Calculated properties

cubic GaMn3N in Pm-3m by GGA-PBEsol -> D(E) averaged from about 0.2 eV below to about 0.2 eV above EF 0.668 states/eV per atom, degree of spin polarisation around EF -28.30 %, largest single-site spin moment (m_max) 0.986 μ_B, Drude ħω_p (rms average over x, y and z) 3.585 eV, direction-averaged resistivity scaling figure of merit (ρ0λ) 10.96 10⁻¹⁶ Ω m² [lab value: ordered moment 2.34 μB (cubic, for Mn, 4.2 K)]
orthorhombic AlGaNP in Pmm2 by PBE+D3(BJ) (remark: doubtful) -> D(E) averaged from about 0.2 eV below to about 0.2 eV above EF 0.039 states/eV per atom
rhombohedral Ge5Si4Sn in R3m, -2.25% biaxial strain in the (0001) plane by GGA-PBE -> D(E) averaged from about 0.2 eV below to about 0.2 eV above EF 0.089 states/eV per atom
orthorhombic KO6Ru2Sc in Amm2 by GGA-PBE -> D(E) averaged from about 0.2 eV below to about 0.2 eV above EF 0.633 states/eV per atom, degree of spin polarisation around EF 17.73 %, largest single-site spin moment (m_max) 0.558 μ_B
CsCl-type AlCo by GGA-PBE -> D(E) averaged from about 0.2 eV below to about 0.2 eV above EF 0.448 states/eV per atom
orthorhombic MoN2W in Pmm2, +2% biaxial strain in the (010) plane by WC -> D(E) averaged from about 0.2 eV below to about 0.2 eV above EF 0.556 states/eV per atom, average Fermi velocity 5.172 10⁵ m/s
hexagonal BInSi in P6_3/mmc by r²SCAN -> D(E) averaged from about 0.2 eV below to about 0.2 eV above EF 0.226 states/eV per atom
tetragonal HgSbZn in P4/nmm, on the lattice of NaZnSb by GGA-PBE -> D(E) averaged from about 0.2 eV below to about 0.2 eV above EF 0.453 states/eV per atom
monoclinic Ag4CuPdSn2 in Pm, -0.75% biaxial strain in the (001) plane by GGA-PBEsol -> D(E) averaged from about 0.2 eV below to about 0.2 eV above EF 0.304 states/eV per atom, strain energy 0.834 meV atom⁻¹, avg. in-plane stress (+ = tension) -0.978 GPa
trigonal CNNbW in P3m1 by GGA-PBE -> D(E) averaged from about 0.2 eV below to about 0.2 eV above EF 0.247 states/eV per atom, average Fermi velocity 3.915 10⁵ m/s
monoclinic Ge2Si2Ti3Zr in Pm, at 8 GPa by GGA-PBE -> D(E) averaged from about 0.2 eV below to about 0.2 eV above EF 0.390 states/eV per atom
TaC in F-43m by GGA-PBE -> D(E) averaged from about 0.2 eV below to about 0.2 eV above EF 0.355 states/eV per atom, average Fermi velocity 7.002 10⁵ m/s
hexagonal AlCu3 in P6_3/mmc by GGA-PBEsol -> D(E) averaged from about 0.2 eV below to about 0.2 eV above EF 0.303 states/eV per atom, energy relative to the Pmmm phase -51.44 meV atom⁻¹
Ge3Sn in P21/m, -0.8% biaxial strain in the (001) plane by r²SCAN -> D(E) averaged from about 0.2 eV below to about 0.2 eV above EF 0.092 states/eV per atom, strain energy 1.544 meV atom⁻¹, avg. in-plane stress (+ = tension) -1.061 GPa
monoclinic Si4Ti3Zr in Pm, +1.5% shear strain between [001] and [010] by rSCAN -> D(E) averaged from about 0.2 eV below to about 0.2 eV above EF 0.285 states/eV per atom
monoclinic Ag2Au3Sn in C2/m, +2.4% biaxial strain in the (001) plane, other dimensions held by DFT-LDA -> D(E) averaged from about 0.2 eV below to about 0.2 eV above EF 0.258 states/eV per atom, avg. in-plane stress (+ = tension) 6.558 GPa